At the HSE06 hybrid DFT level, orthorhombic WMoAs4Te4 in Pmma shows a calculated smallest direct band-gap energy Eg,dir of 1.33 eV and a bandgap calculated with spin–orbit coupling (SOC) of 0.99 eV.
According to HSE06 hybrid DFT, rhombohedral MgGaS2Cl in R3m has a calculated smallest direct band-gap energy Eg,dir of 2.94 eV.
At the HSE06 hybrid DFT level, CdAs2 in I4122 shows a calculated smallest direct band-gap energy Eg,dir of 1.50 eV and a bandgap calculated with spin–orbit coupling (SOC) of 0.93 eV. As measured, it has a band gap of 1.0 eV (298 K).
At the HSE06 hybrid DFT level, tetragonal Cs2MgTe2 in P-4m2 shows a calculated smallest direct band-gap energy Eg,dir of 2.07 eV and a bandgap calculated with spin–orbit coupling (SOC) of 1.77 eV.
At the HSEsol level, monoclinic HfZrN2IBr in Pm shows a calculated smallest direct band-gap energy Eg,dir of 2.72 eV and a ρ of 5.96 g/cm^3.
At the HSE06 hybrid DFT level, monoclinic Li2H4TeO6 in C2/c shows a calculated smallest direct band-gap energy Eg,dir of 5.14 eV.
At the HSE06 hybrid DFT level, monoclinic NaSnSi3P4 in C2/m shows a calculated smallest direct band-gap energy Eg,dir of 1.68 eV.
According to HSE06 hybrid DFT, Cu6SeS2 in Fd-3m has a calculated smallest direct band-gap energy Eg,dir of 0.31 eV.
According to HSE06 hybrid DFT, rhombohedral CsRbSn2O3 in R-3m has a calculated smallest direct band-gap energy Eg,dir of 1.83 eV, a bandgap calculated with spin–orbit coupling (SOC) of 1.74 eV, a ρ of 4.70 g/cm^3 and a formation energy with respect to competing phases of 9 meV/atom.
According to HSE06 hybrid DFT, monoclinic Be2GeSiN4 in Pc has a calculated smallest direct band-gap energy Eg,dir of 6.11 eV and a bandgap calculated with spin–orbit coupling (SOC) of 6.07 eV.
At the HSE06 hybrid DFT level, cubic Tl3TaTe4 in I-43m shows a calculated smallest direct band-gap energy Eg,dir of 2.00 eV.
According to r2SCAN+rVV10, trigonal In4S3Cl3 in P-31m has a calculated smallest direct band-gap energy Eg,dir of 1.99 eV.
According to HSE06 hybrid DFT, tetragonal IrTaO4 in P-421m has a calculated smallest direct band-gap energy Eg,dir of 2.74 eV and a bandgap calculated with spin–orbit coupling (SOC) of 2.40 eV.
According to HSE06 hybrid DFT, trigonal Ba3Nb6Si4O26 in P31m has a calculated smallest direct band-gap energy Eg,dir of 4.35 eV and a bandgap calculated with spin–orbit coupling (SOC) of 4.34 eV.
At the HSE06 hybrid DFT level, hexagonal KZnAs in P63/mmc shows a calculated smallest direct band-gap energy Eg,dir of 1.16 eV and a bandgap calculated with spin–orbit coupling (SOC) of 1.06 eV.
According to HSE06 hybrid DFT, rhombohedral MgZnS2 in R3m has a calculated smallest direct band-gap energy Eg,dir of 3.58 eV and a ρ of 2.99 g/cm^3.